Simulation summary

According to RPBE ΔSCF on r²SCAN+rVV10 geometries, a surface Ir atom (bonded to 9 Ir, and to 2 Si of the adsorbate; 1.3 Å below the adsorbate-free surface's top heavy atom) beside reacted Si2H6 (split into HOSi (with O from the slab, on Ir), 4 × H (on Ir) and SiH (on Ir and O)) on Ir(111) slab with a p(2×2) array of O adatoms in threefold fcc positions (¼ monolayer) (adsorbed at an areal density of 0.98/nm²) (remark: its lab check passed, but had no case like this; other products may be lower) has a core-level Ir 4f7/2 binding energy (from the Fermi level, calibrated to one measured line) of 60.38 eV and a core-level Ir 4f7/2 binding-energy shift (relative to the substrate's own line) of -0.43 eV.